Computed values

* Pd12Cu6Ge [R-3]: r2SCAN quadrupole coupling size (Ge) 4.01 MHz, highest NQR line (Ge) 0.668 MHz
* As1 Ca1 Cl6 K1 [P312]: r2SCAN+rVV10 quadrupole coupling size (Ca) 0.944 MHz, highest NQR line (Ca) 0.202 MHz, field gradient Vzz (As) -0.075 ×10²¹ V/m², field gradient's asymmetry (As) 0.00, quadrupole coupling size (As) 0.567 MHz, highest NQR line (As) 0.284 MHz
* Al2 Co3 O12 Si3 [Ia-3d]: r2SCAN+U quadrupole coupling size (O) 3.12 MHz, highest NQR line (O) 0.926 MHz
* Ge2 Ir1 La1 Zn1 [I-4m2]: r2SCAN quadrupole coupling size (Zn) 0.813 MHz, highest NQR line (Zn) 0.244 MHz, field gradient Vzz (Ge) 6.79 ×10²¹ V/m², field gradient's asymmetry (Ge) 0.68, quadrupole coupling size (Ge) 32.2 MHz, highest NQR line (Ge) 5.16 MHz
* Ba2CoReO6 [Fm-3m]: r2SCAN+U quadrupole coupling size (Co) 89.6 MHz, highest NQR line (Co) 19.2 MHz, field gradient Vzz (O) 4.37 ×10²¹ V/m², field gradient's asymmetry (O) 0.40, quadrupole coupling size (O) 2.71 MHz, highest NQR line (O) 0.789 MHz
* Ce1 S1 Se1 Y1 [R3m]: r2SCAN quadrupole coupling size (S) 0.429 MHz, highest NQR line (S) 0.215 MHz
* CuSnOS [P4/nmm]: r2SCAN+rVV10 quadrupole coupling size (S) 2.27 MHz, highest NQR line (S) 1.14 MHz
* Rb2 Se4 Sn1 Zn1 [I-42m]: r2SCAN+rVV10 quadrupole coupling size (Zn) 4.98 MHz, highest NQR line (Zn) 1.49 MHz, field gradient Vzz (Sn) -4.13 ×10²¹ V/m², field gradient's asymmetry (Sn) 0.00, field gradient Vzz (Se) 29.4 ×10²¹ V/m², field gradient's asymmetry (Se) 0.61
* Ca1 Mg8 Pd4 [I4/mmm]: r2SCAN quadrupole coupling size (Pd) 161 MHz, highest NQR line (Pd) 48.3 MHz
* Ge3 Mg1 Ni1 [Cmmm]: r2SCAN quadrupole coupling size (Ni) 12.1 MHz, highest NQR line (Ni) 6.08 MHz
* Cl4 I1 Na1 U1 [C2/m]: r2SCAN+U quadrupole coupling size (I) 371 MHz, highest NQR line (I) 111 MHz
* ZrTi2PtN [P4/mmm]: r2SCAN quadrupole coupling size (Ti) 53.2 MHz, highest NQR line (Ti) 11.4 MHz, field gradient Vzz (N) 0.16 ×10²¹ V/m², field gradient's asymmetry (N) 0.00, quadrupole coupling size (N) 0.078 MHz, highest NQR line (N) 0.059 MHz